formula	system	functional	remark	result
Al-N cleavage by HF2⁻(aq) in a model of AlN in alkali (cluster: [Al(OH)3-NH2]⁻)	3 extra explicit H2O, [etchant] = 1 M, incoming ligand coordinates to the metal first	PBE0-D3(BJ)/SMD//B3LYP-D4	this method missed its lab check; continuum solvation is poor at so high a charge; the metal has fewer neighbors than in many solids, so may react far more easily than its film; the metal may hold too few waters; ωB97M-V's barriers on metals are below measured ones	largest free energy barrier at 25 °C measured from the reactants or any preceding minimum 18.9 kJ/mol; log10 of the per-bond transition state theory rate in s⁻¹ at 25 °C in 1 M etchant 9.5
wet-chemical oxidation of the Ge-Ge bond in a GeH2(GeH3)-GeH3 cluster representing germanium by aqueous PAA (peracetic acid)	concerted oxidation with 3 additional explicit waters, etchant concentration 1 mol L⁻¹	r²SCAN-D4/SMD//B3LYP-D4	this method missed its lab check; B3LYP-D4 and ωB97M-V disagree, so the saddle may be misplaced; ωB97M-V's barriers for Ge and SiGe are far above those from measured etch rates	largest free energy barrier at 25 °C measured from the reactants or any preceding minimum 98.1 kJ/mol; log10 of the per-bond transition state theory rate in s⁻¹ at 25 °C in 1 M etchant -4.4
aqueous cleavage of the Si-N bond of Si(NH2)3-NH2 (a cluster model of silicon nitride) by NH2OH (by its O)	3 additional explicit waters, etchant concentration 1 mol/L, associative mechanism, alternative to the lowest-energy path located	ωB97M-V/SMD//B3LYP-D4	this method missed its lab check; ωB97M-V's Si-N barriers are far below those from measured etch rates	largest free energy barrier at 25 °C measured from the reactants or any preceding minimum 68.2 kJ/mol
the aqueous cleavage of the Y-O bond of YCl2(H2O)-OY(OH)2(H2O) (a cluster model of Y2O3) by H3PO4	3 further explicit waters, etchant at 1 mol/L, a path on which the metal first binds the new group	ωB97M-V/SMD//B3LYP-D4	this method missed its lab check; the metal has fewer neighbors than in many solids, so may react far more easily than its film; the metal may hold too few waters; ωB97M-V's barriers on metals are below measured ones; forms with a further bridge, which can be much lower, were left out	largest free energy barrier at 25 °C measured from the reactants or any preceding minimum 48.2 kJ/mol; log10 of the per-bond transition state theory rate in s⁻¹ at 25 °C in 1 M etchant 4.3
Si-H bond cleavage in Si(OSiH3)3-H (cluster model of Si native oxide) by aqueous HF2⁻	3 additional explicit water molecules, 1 M etchant, associative mechanism	DLPNO-CCSD(T)/CBS//B3LYP-D4 plus ωB97M-V/SMD solvation	this method missed its lab check	largest free energy barrier at 25 °C measured from the reactants or any preceding minimum 90.0 kJ/mol; log10 of the per-bond transition state theory rate in s⁻¹ at 25 °C in 1 M etchant -3.0
attack by H2O2, with retention of its O–O bond, that ruptures the Hf–O bond of a Hf(OH)2F-OHf(OH)3 cluster representing HfO2 in aqueous medium	3 extra explicit H2O, [etchant] = 1 M, incoming ligand coordinates to the metal first	PBE0-D3(BJ)/SMD//B3LYP-D4	this method missed its lab check; the metal has fewer neighbors than in many solids, so may react far more easily than its film; the metal may hold too few waters; ωB97M-V's barriers on metals are below measured ones; forms with a further bridge, which can be much lower, were left out	largest free energy barrier at 25 °C measured from the reactants or any preceding minimum 49.0 kJ/mol; log10 of the per-bond transition state theory rate in s⁻¹ at 25 °C in 1 M etchant 4.2
Si–O bond cleavage in Si(OH)F2-OSiH3 (a cluster model of SiO2) by NH2O⁻ in aqueous solution	3 additional explicit water molecules, 1 M etchant, associative mechanism	r²SCAN-D4/SMD//B3LYP-D4	this method missed its lab check	largest free energy barrier at 25 °C measured from the reactants or any preceding minimum 66.1 kJ/mol; log10 of the per-bond transition state theory rate in s⁻¹ at 25 °C in 1 M etchant 1.2
the aqueous cleavage of the Ge-H bond of GeH(GeH3)(OH)-H (a cluster model of germanium) by OH⁻	3 further explicit waters, etchant at 1 mol/L, associative path	LC-ωPBE-D3(BJ)/SMD//B3LYP-D4	this method missed its lab check; ωB97M-V's barriers for Ge and SiGe are far above those from measured etch rates	largest free energy barrier at 25 °C measured from the reactants or any preceding minimum 115.9 kJ/mol; log10 of the per-bond transition state theory rate in s⁻¹ at 25 °C in 1 M etchant -7.5
aqueous reaction of OH⁻ and N(CH3)4⁺ with Si(NHSiH3)3-NH2 (a model cluster for Si3N4) that breaks the Si–N bond	associative mechanism, 3 additional explicit waters, preformed etchant complex at 1 mol/L	r²SCAN-D4/SMD//B3LYP-D4	this method missed its lab check; ωB97M-V's Si-N barriers are far below those from measured etch rates	largest free energy barrier at 25 °C measured from the reactants or any preceding minimum 48.7 kJ/mol; log10 of the Eyring rate constant per bond (s⁻¹) at 25 °C and 1 M preassociated etchant 4.3
the aqueous cleavage of the Si-N bond of Si(NH2)3-NH2 (a cluster model of silicon nitride) by water (helped by NH3)	3 further explicit waters, etchant at 1 mol/L, an alternative to the lowest path found, associative path	ωB97M-V/C-PCM//B3LYP-D4	this method missed its lab check; ωB97M-V's Si-N barriers are far below those from measured etch rates	largest free energy barrier at 25 °C measured from the reactants or any preceding minimum 77.6 kJ/mol
aqueous cleavage of the Si-H bond of Si(SiH3)(CH3)(OH)-H (a cluster model of silicon with carbon) by water	alternative associative route rather than the lowest found, in neat water with 3 additional explicit waters	ωB97M-V/C-PCM//B3LYP-D4	this method missed its lab check	largest free energy barrier at 25 °C measured from the reactants or any preceding minimum 135.3 kJ/mol
rupture of the silicon–oxygen bond of the low-k organosilicate model compound Si(CH3)3-OH by the HF2⁻ anion in an aqueous medium	direct reaction in 1 M etchant without forming an adduct, 3 extra explicit solvent waters	DLPNO-CCSD(T)/CBS//B3LYP-D4 plus ωB97M-V/SMD solvation	this method missed its lab check	largest free energy barrier at 25 °C measured from the reactants or any preceding minimum 82.8 kJ/mol; log10 of the per-bond transition state theory rate in s⁻¹ at 25 °C in 1 M etchant -1.7
aqueous cleavage of the Sn-O bond of Sn(OH)3-OGa(OH)2(H2O) (a cluster model of an oxide of In, Ga, Zn or Sn, such as IGZO or ITO) by H2O2 (keeping its O-O bond)	3 addl. explicit H2O, 1 M etchant, alt. path (not lowest found), ligand association at the metal first	LC-ωPBE-D3(BJ)/SMD//B3LYP-D4	this method missed its lab check; the metal has fewer neighbors than in many solids, so may react far more easily than its film; the metal may hold too few waters; ωB97M-V's barriers on metals are below measured ones; forms with a further bridge, which can be much lower, were left out	largest free energy barrier at 25 °C measured from the reactants or any preceding minimum 49.9 kJ/mol
the aqueous cleavage of the Si-O bond of Si(OSiH3)2(OH)-OH (a cluster model of SiO2) by HF	3 further explicit waters, etchant at 1 mol/L, an alternative to the lowest path found, associative path	LC-ωPBE-D3(BJ)/SMD//B3LYP-D4	this method missed its lab check	largest free energy barrier at 25 °C measured from the reactants or any preceding minimum 66.2 kJ/mol
aqueous oxidation of the Si-Si bond of Si(OSiH3)(SiH3)2-SiH3 (a cluster model of silicon under its native oxide) by HO2⁻	3 additional explicit water molecules, 1 M etchant, stepwise oxidation	ωB97M-V/SMD//B3LYP-D4	this method missed its lab check; rough, as its top isn't a saddle	largest free energy barrier at 25 °C measured from the reactants or any preceding minimum 22.2 kJ/mol; log10 of the per-bond transition state theory rate in s⁻¹ at 25 °C in 1 M etchant 8.9
silicon–carbon bond scission by the OH⁻ ion in water for SiC or SiCO modeled as the cluster Si(OH)3-CH2CH2SiH3	3 additional explicit water molecules, 1 M etchant, associative mechanism	ωB97M-V/C-PCM//B3LYP-D4	this method missed its lab check	largest free energy barrier at 25 °C measured from the reactants or any preceding minimum 135.7 kJ/mol; log10 of the per-bond transition state theory rate in s⁻¹ at 25 °C in 1 M etchant -11.0
wet-chemical oxidation of the Ge-Ge bond in a Ge(GeH3)2F-GeH3 cluster representing germanium by aqueous PAA (peracetic acid)	concerted oxidation with 3 additional explicit waters, etchant concentration 1 mol L⁻¹	ωB97M-V/C-PCM//B3LYP-D4	this method missed its lab check; probably too high, as this functional overestimates saddles with a long O-O bond; ωB97M-V's barriers for Ge and SiGe are far above those from measured etch rates	largest free energy barrier at 25 °C measured from the reactants or any preceding minimum 143.7 kJ/mol; log10 of the per-bond transition state theory rate in s⁻¹ at 25 °C in 1 M etchant -12.4
wet-chemical oxidation by aqueous HO2⁻ of the Si-Si bond of SiF2-Si on a Si(100)-like edge of a 10-atom Si cage cluster passivated with H	3 additional explicit water molecules, 1 M etchant, stepwise oxidation	r²SCAN-D4/SMD//B3LYP-D4	this method missed its lab check; rough, as its top isn't a saddle	largest free energy barrier at 25 °C measured from the reactants or any preceding minimum 26.1 kJ/mol; log10 of the per-bond transition state theory rate in s⁻¹ at 25 °C in 1 M etchant 8.2
the aqueous cleavage of the Si-O bond of Si(CH=CH2)(OH)2-OSiH3 (a cluster model of a low-k film or a silane's monolayer) by OH⁻	3 further explicit waters, etchant at 1 mol/L, associative path	LC-ωPBE-D3(BJ)/SMD//B3LYP-D4	this method missed its lab check	largest free energy barrier at 25 °C measured from the reactants or any preceding minimum 56.7 kJ/mol; log10 of the per-bond transition state theory rate in s⁻¹ at 25 °C in 1 M etchant 2.9
aqueous cleavage of the Ti-N bond of Ti(NH2)3-NHTi(NH2)3 (a cluster model of a nitrogen-rich nitride of Ti) by HCl	reactants plus 3 explicit H2O, preformed etchant complex conc. 1 M, direct non-adduct route	ωB97M-V/SMD//B3LYP-D4	this method missed its lab check; the metal has fewer neighbors than in many solids, so may react far more easily than its film; the metal may hold too few waters; ωB97M-V's barriers on metals are below measured ones; forms with a further bridge, which can be much lower, were left out	largest free energy barrier at 25 °C measured from the reactants or any preceding minimum 57.3 kJ/mol; log10 of the Eyring rate constant per bond (s⁻¹) at 25 °C and 1 M preassociated etchant 2.7
cleavage of the SiH(OH)-Si backbond by F⁻ in water on an edge of the H-capped Si10 cage model of Si(100)	3 additional explicit water molecules, 1 M etchant, associative mechanism	ωB97M-V/C-PCM//B3LYP-D4	this method missed its lab check	largest free energy barrier at 25 °C measured from the reactants or any preceding minimum 44.3 kJ/mol; log10 of the per-bond transition state theory rate in s⁻¹ at 25 °C in 1 M etchant 5.0
aqueous-phase Si–C bond cleavage by H2O in Si(OH)3-C(SiH3)3 (SiC or SiCO cluster model)	alternative associative route rather than the lowest found, in neat water with 3 additional explicit waters	r²SCAN-D4/SMD//B3LYP-D4	this method missed its lab check	largest free energy barrier at 25 °C measured from the reactants or any preceding minimum 110.1 kJ/mol
W–O bond cleavage in WO2(OH)-OWO2OH (a cluster model of WO3) by H2SO4 in aqueous solution	3 additional explicit water molecules, 1 M pre-associated etchant, alternative to the lowest pathway found, incoming group binds to the metal first	r²SCAN-D4/SMD//B3LYP-D4	this method missed its lab check; rough, as a constrained structure stands in for a saddle; the metal has fewer neighbors than in many solids, so may react far more easily than its film; the metal may hold too few waters; ωB97M-V's barriers on metals are below measured ones; forms with a further bridge, which can be much lower, were left out	largest free energy barrier at 25 °C measured from the reactants or any preceding minimum 51.6 kJ/mol
Si–Si bond cleavage in Si(GeH3)2(OH)-SiH3 (SiGe cluster model) by H2O in aqueous solution	direct mechanism in pure water, no adduct, 3 extra explicit H2O	LC-ωPBE-D3(BJ)/SMD//B3LYP-D4	this method missed its lab check	largest free energy barrier at 25 °C measured from the reactants or any preceding minimum 119.4 kJ/mol; log10 of the Eyring rate constant per bond (s⁻¹) in pure water at 25 °C -8.1